Calculated properties

- orthorhombic SrTi$_{3}$Ag$_{5}$ (Pmma, no. 51): r²SCAN volume per atom 20.2 Å³ per atom